Calculations on Sr3Ca5 in R-3m with DFT (PBEsol) yield a K0 of 15 GPa.

With HISS+SOC, we obtain for the (010) surface of TaNb2Mo3 in Cmmm (6.9 Å film) (remark: doubtful: it includes the strain energy of another functional's geometry) a surface formation energy of 3.01 J/m^2.